Calculated properties

Task: estimate the HSE06 result for an O vacancy with added 2 H near the interface of nitrided SiO2 on the polar faces of 4H-SiC (0.9 Å into the amorphous SiO2 from interface 1, the Si face, (0001), of 4H-SiC against nitrided SiO2) (remark: one site in one model; a metastable level; this method missed its lab check).
Answer: (+2/+1) charge transition level above the VBM of 4H-SiC 1.59 eV